compound & space group & system & theory & remark & result \\
\hline
L12 Pt$_{3}$Sn & Pm$\bar{3}$m, No. 221 & - & optPBE-vdW & - & density of states within about 0.4 eV of the Fermi level 0.358 states/eV per atom; highest zone-centre vibration of the computed cell 166.8 cm⁻¹ \\
NiCu4 & I4/m & - & GGA-PBEsol & - & density of states within about 0.4 eV of the Fermi level 0.505 states/eV per atom \\
Ir$_{8}$PdPt & P4/m, No. 83 & - & GGA-PBEsol & - & density of states within about 0.4 eV of the Fermi level 1.060 states/eV per atom; shear modulus (Hill average) 198.9 GPa; Young's modulus (Hill average) 503.0 GPa; highest zone-centre vibration of the computed cell 211.6 cm⁻¹; energy of mixing from Ir4Pt and Ir4Pd in the I4/m structure -0.067 meV/atom; Poisson's ratio (Hill average) 0.264 \\
Ru$_{4}$CuPtAl$_{6}$ & C2/m, No. 12 & - & rev-vdW-DF2 & - & density of states within about 0.4 eV of the Fermi level 0.214 states/eV per atom \\
SrFeRhP$_{2}$ & I$\bar{4}$m2, No. 119 & - & r²SCAN & - & density of states within about 0.4 eV of the Fermi level 0.397 states/eV per atom; highest zone-centre vibration of the computed cell 431.7 cm⁻¹ \\
Nb$_{2}$Pd$_{3}$Pt$_{3}$ & C222, No. 21 & - & HSE & - & density of states within about 0.4 eV of the Fermi level 0.360 states/eV per atom; shear modulus (Hill average) 102.9 GPa; Young's modulus (Hill average) 271.4 GPa; highest zone-centre vibration of the computed cell 219.2 cm⁻¹; energy of mixing from NbPd3 and NbPt3 in the I4/mmm structure -11.61 meV/atom; Poisson's ratio (Hill average) 0.319 \\
ZrTaMo3 & Fmm2 & - & GGA-PBEsol & - & density of states within about 0.4 eV of the Fermi level 0.802 states/eV per atom \\
Si$_{6}$GeCSn$_{4}$ & C2, No. 5 & +2.4% equibiaxial strain in (001), other strain components zero & OFR2 & - & density of states within about 0.4 eV of the Fermi level 0.138 states/eV per atom \\
Ir$_{3}$SnPb$_{2}$ & R32, No. 155 & - & r²SCAN & - & density of states within about 0.4 eV of the Fermi level 0.473 states/eV per atom; highest zone-centre vibration of the computed cell 183.6 cm⁻¹; energy of mixing from IrSn and IrPb in the P63/mmc structure 1.890 meV/atom \\
Ag$_{2}$PdSn & P4/mmm, No. 123 & - & WC & - & density of states within about 0.4 eV of the Fermi level 0.405 states/eV per atom \\
La6AsPSe4 & C2/m & - & WC & - & density of states within about 0.4 eV of the Fermi level 0.507 states/eV per atom \\
La2YO3 & C2/m & - & HSE12 & - & density of states within about 0.4 eV of the Fermi level 0.330 states/eV per atom \\
Al$_{5}$N$_{4}$P & Imm2, No. 44 & - & GGA-PBEsol & - & density of states within about 0.4 eV of the Fermi level 0.076 states/eV per atom \\
N$_{2}$Te$_{3}$O & Cc, No. 9 & - & r²SCAN+rVV10 & - & density of states within about 0.4 eV of the Fermi level 0.221 states/eV per atom \\
Sc3Co6In2Ga & C2/m & - & r²SCAN & - & density of states within about 0.4 eV of the Fermi level 0.416 states/eV per atom \\
Zr$_{2}$VGaN & Cmc2$_{1}$, No. 36 & - & GGA-PBEsol & - & density of states within about 0.4 eV of the Fermi level 0.593 states/eV per atom; shear modulus (Hill average) 93.63 GPa; Young's modulus (Hill average) 235.1 GPa; highest zone-centre vibration of the computed cell 587.3 cm⁻¹; energy of mixing from Zr3GaN and V3GaN in the Cmcm structure 81.86 meV/atom; Poisson's ratio (Hill average) 0.256 \\
Hf$_{4}$RhZn & P4/mmm, No. 123 & - & optB88-vdW & - & density of states within about 0.4 eV of the Fermi level 0.660 states/eV per atom \\
CaTaO$_{3}$ & P4/mbm, No. 127 & - & HISS+SOC & - & density of states within about 0.4 eV of the Fermi level 0.208 states/eV per atom \\
ordered Sc$_{2}$Sn$_{0.5}$Si$_{0.5}$O$_{2}$ & Cmmm, No. 65 & - & GGA-PBEsol & - & density of states within about 0.4 eV of the Fermi level 0.198 states/eV per atom; shear modulus (Hill average) 34.23 GPa; Young's modulus (Hill average) 90.07 GPa; highest zone-centre vibration of the computed cell 700.8 cm⁻¹; Poisson's ratio (Hill average) 0.316; longitudinal speed of sound in a polycrystal 5.595 km/s \\
Ti$_{2}$MoAlC$_{2}$ & P6$_{3}$mc, No. 186 & - & MS1 & - & density of states within about 0.4 eV of the Fermi level 0.339 states/eV per atom \\
Sc4FeRu3 & Im-3m & - & r²SCAN & - & density of states within about 0.4 eV of the Fermi level 0.863 states/eV per atom; spin polarisation near the Fermi level -43.69 %; shear modulus (Hill average) 10.59 GPa; Young's modulus (Hill average) 31.03 GPa; highest zone-centre vibration of the computed cell 286.3 cm⁻¹; largest spin moment on one atom 2.806 μB \\
sudovikovite (platinum diselenide) & - & - & rVV10 & - & density of states within about 0.4 eV of the Fermi level 0.285 states/eV per atom \\
HfTiNbGa & Cmm2, No. 35 & - & rVV10 & - & density of states within about 0.4 eV of the Fermi level 1.060 states/eV per atom \\
TiSi & Cmcm & - & GGA-PBEsol & doubtful: it relaxed to a cell whose proportions differ from the given one's by over 8% & density of states within about 0.4 eV of the Fermi level 0.459 states/eV per atom; highest zone-centre vibration of the computed cell 464.8 cm⁻¹ \\